Simulation summary

| crystal | symmetry | case | functional | remark | result |
|---|---|---|---|---|---|
| Mn-decorated (0001) Σ7 twist GB in HCP Ru | - | replacing Ru, 0.75 solute atoms per nm² | r2SCAN + Landauer transport | this method missed its lab check on pure metals' clean boundaries; what a magnetic solute adds depends strongly on the functional; may not be converged | specific resistance, ↑ spin channel only 1.30 fΩ m²; RA_↓ 1.33 fΩ m² |
| Zn$_2$SnO$_4$ (P$_{4122}$) with In at 1.5×10²¹ cm⁻³ on 6.25% of Zn sites | - | charge-neutral periodic doping, site bonded to 6 oxygen atoms, cell fixed to the undoped r2SCAN lattice, dopant site symmetry 2, no spin-orbit interaction | LAK on r2SCAN geometries | the same calculation in HSE06 missed its lab check; another form is close in energy, and other methods may prefer it | calculated electron-induced band gap change in the pristine host (jellium model, equal carrier density) -0.008 eV; blue shift of the absorption edge of the undoped host at the same electron concentration in jellium 1.353 eV; electron optical mass in the jellium-doped pure host at equal carrier density 0.465 m₀; unscreened ħω_p (undoped host, same electron count, jellium background) 2.14 eV |
| wurtzite BeO | P63mc | interstitial Pt, with the pure elements as reservoirs | HSE | a lower state may be missing; a hybrid suits this metal reservoir poorly; not checked against measurements | formation energy (E$_F$ = E$_g$/2) 11.42 eV; favoured charge state with the Fermi energy at the middle of the band gap 0.00 e; formation energy (charge +4, Fermi level at VBM) 1.12 eV; formation energy (charge +3, Fermi level at VBM) 3.03 eV; formation energy (charge +2, Fermi level at VBM) 5.26 eV; formation energy (charge +1, Fermi level at VBM) 7.93 eV |
| N occupying a lattice site of Si with additional H near the interface between a film of Si$_3$N$_4$ and its Si(001) substrate | - | 9.0 Å from interface 2 on the Si side | HISS | one site in one model; shallow levels aren't counted; the passivant doesn't stay bonded at the defect | charge state stable for all Fermi levels in the Si band gap 0.00 e |
| amorphous 3:2:1 indium-gallium-zinc oxide | - | O atom (bonded to 2 In and 2 Ga; 3.65 Å from the defect) at an O vacancy (charge +2; the missing O was bonded to 1 In and 2 Ga; nearest metals In at 2.2 Å, Ga at 2.4 Å, Ga at 3.2 Å, In at 3.7 Å and Ga at 3.8 Å) | HSE06 on r2SCAN geometries | such values missed their lab check; a learned potential made the glass | ¹⁷O quadrupole coupling constant (C_Q) 2.96 MHz |
| monoclinic HfO$_2$ | P2$_1$/c, no. 14 | tin-on-hafnium substitution complexed with a titanium-on-hafnium substitution, charge -1, spin 1/2, about C1 symmetry, nucleus: O with 3 Hf at 2.12 to 2.21 Å and 1 Ti at 2.19 Å, 2.19 Å from the atom with the most spin | DD-PBE0 on HSE06 geometries | - | ¹⁷O isotropic hyperfine coupling constant 2.34 MHz; uniaxial hyperfine constant b of the oxygen-17 nucleus (A∥ = a + 2b) -1.88 MHz; ¹⁷O quadrupolar coupling constant C$_Q$ -0.63 MHz; integrated spin magnetization in the atom's Voronoi volume 0.015 electrons |
| gas-phase protolysis TaH2(NH2)Cp2 + NH3 → TaH(NH2)2Cp2 + H2 | - | - | PW6B95-D3(BJ)//ωB97X-D3(BJ) | the same calculation in ωB97M-V missed its lab check on activation energies | ΔH‡(298 K) relative to separated reactants on the singlet surface 128.7 kJ mol⁻¹ |
| Si dangling bond (backed by three N) after F addition, near the Si$_3$N$_4$/GaN(1-100) interface | - | 5.0 angstroms inside the Si$_3$N$_4$ (amorphous) from interface 2 | HSE | one site in one model; shallow levels aren't counted; a lower structure may be missing | defect charge q stable over the whole GaN bandgap 0.00 e |
| ordered Hf$_{0.5}$Zr$_{0.5}$O$_2$ | Pc, no. 7 | magnesium-on-hafnium substitution complexed with a strontium-on-hafnium substitution, polar orthorhombic phase, Hf and Zr in alternate (001) planes, charge -1, spin 1/2, about C1 symmetry, nucleus: Zr with 7 O at 2.04 to 2.50 Å, 3.46 Å from the atom with the most spin | PBEsol on HSE06 geometries | this charge is never the stable one; the isotropic part lacks core polarization | axial hyperfine parameter b of ⁹¹Zr (defined by A∥ = a + 2b) -0.61 MHz |
| otherwise clean GaN(10-10) | - | reaction CH3* + H* → CH4(g) (recombinative desorption) at two bonded surface atoms (B-CH3 and N-H), 1.32 nm² cell | ωB97M-V//r2SCAN+rVV10 | r2SCAN+rVV10 missed its lab check on barriers | activation energy E$_a$ 2.31 eV; barrier for the back reaction of the adsorbed products 2.06 eV |
| C | Fd-3m | Pt on C's site, charge -1, spin 3/2, about Td symmetry, nucleus: C with 4 C at 1.54 to 1.56 Å, 2.96 Å from the atom with the most spin, mean of 12 alike | HSE | - | isotropic HFCC for ¹³C 5.20 MHz; dipolar ¹³C hyperfine coupling constant T (A∥ = a$_{iso}$ + 2T) -0.38 MHz; integrated spin magnetization in the atom's Voronoi volume 0.019 electrons; PAW-sphere s spin population of the atom 0.002 electrons; p-projected spin magnetization within the atom's PAW sphere 0.010 electrons |
| amorphous SiO$_2$ (4.1 F nm⁻²) | - | ligand transfer F* + GaCl3 → Cl* + GaFCl2, which hands Cl to a top Si atom (originally bonded to 3 O and 1 F), 1.45 nm² surface cell | r2SCAN+rVV10 | this method missed its lab check on barriers; one patch of a glass that a learned potential made; the surface is metastable, as it has a lower form | E$_a$ from the adsorbed state 1.23 eV; saddle-point energy relative to the separated reactants 0.53 eV; E$_{TS}$ − E$_{products}$(ads) 0.64 eV; overall activation energy with desorption included, taken as the largest climb from any state to a later one 1.62 eV |